PBEsol run on La-doped ferroelectric HfO₂ (Pca21, 12.5% cation substitution, 3.12% of O sites vacant for charge compensation) with dopants filling adjacent (001) cation planes one after another, mechanically free, Hf₂₈La₄O₆₂ cell, lowest of the unconstrained pathways found for reversing the polarization of 32 formula units (remark: not checked against measurements; the polar phase is strongly distorted) finished: barrier height for polarization switching = 94.4 meV per formula unit
LDA on r2SCAN+rVV10 geometries run on ferroelectric orthorhombic (Pca2_1) Hf₀.₅Zr₀.₅O₂(001) sandwiched between RuAl(110) electrodes under short-circuit conditions, 8 cation planes thick, ordered alloy, CsCl-type RuAl strained to fit the film, abrupt single-domain model, polarization counted from cubic fluorite, with 1 O added for each outermost cation at its top interface, at the bottom electrode (remark: the same calculation in r2SCAN+rVV10 missed its lab check; an electrode reconstructed; includes any change in the interface's bonding) finished: change in electron barrier height on polarisation reversal (pointing away from the electrode minus towards it) = -0.13 eV
PBEsol ΔSCF on r2SCAN+rVV10 geometries run on clean Ti(0001) surface, C atom (in CHO2; bonded to H and 2 O, and to 2 Ti of the surface) of reacted HCOOH (split into CHO2 (on Ti) and H (on Ti)), coverage 0.84 × 10¹⁴ cm⁻² (remark: not checked against measurements; other products may be lower) finished: C 1s CLS after adding the surface's pre-adsorption work function (ref. C bonded to H and 2 O in HCOOH gas) = -4.12 eV
ωB97M-V/SMD//B3LYP-D4 run on Si–Si bond rupture in aqueous medium with F⁻ as the etching species (silicon represented by the cluster Si(OH)₃–SiH₂OH), 3 additional explicit H₂O, etchant at 1 mol L⁻¹, associative reaction path (remark: this method missed its lab check) finished: G(first intermediate, adduct) − G(separated reactants) at 25 °C = 18.4 kJ mol⁻¹, Gibbs energy ΔG of transition state 3 (hydrogen transfer step) with respect to infinitely separated reactants at 25 °C = 28.8 kJ mol⁻¹